Calculated properties

PBEsol on HSE06 geometries run on rutile TiO2 (space group P42/mnm), vacancy of O, charge +1, spin 1/2, about Cs symmetry, nucleus: Ti with 6 O at 1.87 to 2.02 Å, 2.82 Å from the atom with the most spin (remark: hardly checked against measurements for such a metal; the defect's images may have set the spin's place; much of the isotropic part may be the PAW potential's error; its structure isn't quite that of the measured centre; the orbital term is left out, and may be large) finished: ⁴⁷Ti isotropic hyperfine coupling constant = 4.62 MHz